DFT results

compound & functional & remark & result \\
\hline
F adatom on W(110) & transition-state theory on RPBE with r2SCAN+rVV10's prefactor & the same calculation in r2SCAN+rVV10 missed its lab check on barriers & per-path rate constant for hopping in the direction with the second-lowest barrier at 25 °C 8.2e+09 s⁻¹; per-path rate constant for hopping in the direction with the second-lowest barrier at 100 °C 3e+10 s⁻¹; per-path rate constant for hopping in the direction with the second-lowest barrier at 250 °C 1.3e+11 s⁻¹ \\
a single Ru adatom on Cu(110) under 3% of biaxial tension & transition-state theory on r2SCAN+rVV10 & not checked against measurements; the adatom is metastable, as it's lower once it enters or rearranges the surface & per-path rate constant for hopping in the direction with the second-lowest barrier at 25 °C 3.3e-18 s⁻¹; per-path rate constant for hopping in the direction with the second-lowest barrier at 100 °C 3.5e-12 s⁻¹; per-path rate constant for hopping in the direction with the second-lowest barrier at 250 °C 2.6e-05 s⁻¹; per-path rate constant for hopping in the direction with the second-lowest barrier at 400 °C 0.16 s⁻¹ \\
single Cu adatom on uncoated InAs(110) & transition-state theory on PBEsol with r2SCAN+rVV10's prefactor & the same calculation in r2SCAN+rVV10 missed its lab check on barriers; the adatom is metastable, as it's lower once it enters or rearranges the surface & per-path rate constant for hopping in the direction with the second-lowest barrier at 25 °C 3.6e-05 s⁻¹; per-path rate constant for hopping in the direction with the second-lowest barrier at 100 °C 0.082 s⁻¹; per-path rate constant for hopping in the direction with the second-lowest barrier at 250 °C 550 s⁻¹; per-path rate constant for hopping in the direction with the second-lowest barrier at 400 °C 72000 s⁻¹ \\
single Rh adatom on bare wurtzite ZnO(10-10) & transition-state theory on rev-vdW-DF2 with r2SCAN+rVV10's prefactor & the same calculation in r2SCAN+rVV10 missed its lab check on barriers & per-path rate constant for hopping in the direction with the second-lowest barrier at 25 °C 1.8e-05 s⁻¹; per-path rate constant for hopping in the direction with the second-lowest barrier at 100 °C 0.049 s⁻¹; per-path rate constant for hopping in the direction with the second-lowest barrier at 250 °C 400 s⁻¹; per-path rate constant for hopping in the direction with the second-lowest barrier at 400 °C 60000 s⁻¹ \\